DFT results

r2SCAN run on Ca5In2P6 (space group Pbam) finished: energy above hull (E_hull) = 6 meV per atom, cohesive energy E_c = 3.82 eV per atom, D_calc = 3.36 g/cm^3
r2SCAN run on Sr3Si4 (space group P4_2/mnm, No. 136) finished: energy above hull (E_hull) = 20 meV per atom, cohesive energy E_c = 3.91 eV per atom, D_calc = 3.28 g/cm^3
r2SCAN run on SrHAsO4·H2O (space group Pbca, No. 61) finished: energy above hull (E_hull) = 0.0 meV per atom, cohesive energy E_c = 4.32 eV per atom, D_calc = 3.64 g/cm^3 [experiment: SrHAsO4(H2O) (phase not stated): density = 3.606 g/cm³ (288 K)]
r2SCAN+U+rVV10 run on Rb2KCrI6 (space group R-3) finished: energy above hull (E_hull) = 39 meV per atom, D_calc = 4.08 g/cm^3, ΔE_f with SOC = -1.197 eV per atom